ScPtNiZn [#119]; DFT-r2SCAN; density of states within about 0.2 eV of the Fermi level: 0.358 states/eV per atom; mean Fermi velocity: 5.875 10⁵ m/s
SrYPtGa [#38], lattice parameters set to CaYPtGa values; DFT-PBEsol; density of states within about 0.2 eV of the Fermi level: 0.857 states/eV per atom; mean Fermi velocity: 2.848 10⁵ m/s; Drude plasma energy (mean over directions): 3.304 eV; resistivity times mean free path, ρλ (mean over directions): 17.13 10⁻¹⁶ Ω m²
LaOsSi3 [I4mm]; HSEsol+SOC; density of states within about 0.2 eV of the Fermi level: 0.309 states/eV per atom
SiGeS2Se2 [P-3m1]; rVV10; density of states within about 0.2 eV of the Fermi level: 0.226 states/eV per atom; shear modulus (Hill average): 17.45 GPa; Young's modulus (Hill average): 45.61 GPa; elastic constant C11: 119.1 GPa; elastic constant C12: 53.60 GPa; elastic constant C13: 13.53 GPa